DFT results

CuPt-ordered Ga2PAs, +2% biaxial strain in the (0001) plane, other dimensions held
functional: GW (G0W0 from PBE)
calculated band gap: 1.5 eV
lab value: unstrained GaP0.5As0.5 (alloy, F-43m): band gap = 2.05 eV

Ca2Cl3Br (space group P3m1)
functional: PBE+D3(BJ)
E_form: -2.5 eV per atom

Ir2Au2Ga3Si3 (space group Pm)
functional: LDA
near-Fermi-level density of states (DOS, window half-width ≈ 0.2 eV): 0.241 states/eV per atom

AgAl (space group R-3m), +2.4% biaxial strain in the (0001) plane, other dimensions held
functional: rSCAN
calculated band gap: 0.0 eV

Zr3HfO8 (space group Amm2), +1.5% biaxial strain in the (001) plane, other dimensions held
functional: PBEsol
strain energy per atom: 8.892 meV/atom
mean in-plane stress σ_∥ (positive = tensile): 8.703 GPa

In3ScO6 (space group R3)
functional: PBEsol
crystal density: 6.449 g/cm^3
mean nearest-neighbour (NN) spacing: 2.104 Å
unit cell dimension a: 5.464 Å
lattice parameter c: 14.50 Å
average In-site bond length (6 nearest neighbors): 2.197 Å

HfV3O8 (space group Immm)
functional: PBE
volume: 11 Å³ per atom

β-lutetium pyrosilicate
functional: PBE
remark: doubtful
directionally averaged hole effective mass (harmonic mean): 2.757 m_0